Within DFT (LDA), Cs2TeCl3I3 [R3m] (remark: doubtful: it includes the strain energy of another functional's geometry) is found to have an energy of formation of -1.55 eV per atom.

Within vdW-DF, Sn3SiS4Se4 [P-3m1] is found to have an energy of formation of -0.35 eV per atom.

Within DFT-PBEsol, AlGa₂InS₆ [R3] is found to have an energy of formation of -0.69 eV per atom.

NbLuO₄ [P2₁] was studied in DFT-PBEsol (remark: doubtful: it includes the strain energy of another functional's geometry), where its energy of formation equals -3.15 eV per atom.

Within PET-OMat-S (machine-learned potential), Pt₃IrSi₄ [Pm] is found to have an energy of formation of -0.70 eV per atom.

WTi₃Si₈ [Amm2] was studied in DFT (r2SCAN), where its energy of formation equals -0.38 eV per atom.

Ni₂Hf₃Si₃ [Cmcm] was studied in DFT (r2SCAN) (remark: doubtful: it includes the strain energy of another functional's geometry), where its energy of formation equals -0.91 eV per atom.

Measurements on VO2 (P21/c) find a formation enthalpy of -2.47 eV/atom (298 K). Within SCAN, VO₂ [I4₁/amd] (remark: doubtful: it includes the strain energy of another functional's geometry) is found to have an energy of formation of -2.62 eV per atom.

Within r2SCAN+rVV10, Nb₂TiS₄Se₂ [P3̄m1] (remark: doubtful: it includes the strain energy of another functional's geometry) is found to have an energy of formation of -1.22 eV per atom.

GaIn₂N₂As [Imm2] was studied in DFT-PBEsol, where its energy of formation equals -0.10 eV per atom.

Within PBE+rVV10L, Ga₅InP₆ [Cm] (remark: doubtful: it includes the strain energy of another functional's geometry) is found to have an energy of formation of -0.36 eV per atom.

Within r2SCAN+rVV10, Nb₂ZnSr₃O₉ [P3̄m1] is found to have an energy of formation of -3.06 eV per atom.

Within SevenNet-l3i5+D3(BJ) (machine-learned potential), Li6NBr3 [Fm-3m] is found to have an energy of formation of -1.19 eV per atom.

Within DFT-PBEsol, RuTiLa₂O₆ [P4/mmm] is found to have an energy of formation of -2.77 eV per atom.

K2TaBiO6 [Fm-3m] was studied in MACE-MPA-0 (machine-learned potential), where its energy of formation equals -2.03 eV per atom.

Within rSCAN, Heusler InAg₂Li is found to have an energy of formation of -0.22 eV per atom.

ordered MnSe₀.₅Te₀.₅ [P3m1] was studied in DFT-PBE (remark: not the ground state), where its energy of formation equals -0.20 eV per atom.

Within PET-OMat-S (machine-learned potential), AlCu₂Ti [P4mm] is found to have an energy of formation of -0.20 eV per atom.

As measured, Ag0.5Au0.5 (alloy, Fm-3m) has a formation enthalpy of -0.95 kcal/mol (solid solution). Within LAK, AgAu [P6̄m2] (remark: doubtful: it includes the strain energy of another functional's geometry) is found to have an energy of formation of -0.03 eV per atom.

WVSe2Te2 [P3m1] was studied in MACE-MPA-0 (machine-learned potential) (remark: doubtful: it includes the strain energy of another functional's geometry), where its energy of formation equals -0.40 eV per atom.

TaScO₄ [P4̄m2] was studied in revPBE (remark: doubtful: it includes the strain energy of another functional's geometry), where its energy of formation equals -2.83 eV per atom.

Within DFT-PBEsol, Sr2TiPbO6 [I4/m] (remark: doubtful: it includes the strain energy of another functional's geometry) is found to have an energy of formation of -2.52 eV per atom.

CdZn4S5 [R3m] was studied in DFT-PBEsol, where its energy of formation equals -0.77 eV per atom.

Nb₂Si₃C₄Ge [R3m] was studied in DFT (LDA), where its energy of formation equals 0.06 eV per atom.